We ran r2SCAN meta-GGA on SrZn₃O₄ (space group #8) and found that its r2SCAN high-frequency relative permittivity is 3.90. When C15b YMgNi₄ is calculated with r2SCAN meta-GGA, the cell volume per atom is 13.9 Å³/atom. When the (201) face of AgTe₅ (space group #63) is calculated with r2SCAN+rVV10, the surface energy per unit area is 0.39 J m-2. We ran r2SCAN meta-GGA on UHf₄N₅ (space group #166) and found that its density ρ is 13.94 g/cm³, its decomposition energy (negative if stable) is 14 meV per atom, its cohesive energy Ec is 7.34 eV atom⁻¹ and its Fermi-level density of states is 0.35 per eV per atom. When Zn₂Al₂S₅ (space group #5) is calculated with r2SCAN meta-GGA, the formation energy is -1.13 eV atom⁻¹. When CuMg2O3 (space group Immm) is calculated with r2SCAN+U, the calculated direct gap Eg^dir is 1.33 eV. When TiSnO₄ (space group #35) is calculated with DFT (PBEsol), the modulus of rigidity is 93 GPa and the modulus of elasticity is 238 GPa. We ran Meep, on r2SCAN on MgZrAl2 (space group P4/mmm) and found that its contrast of the reticle's dense line/space pattern is 91.5 % and its reticle-induced offset in best focus between two pitches is 12.5 nm.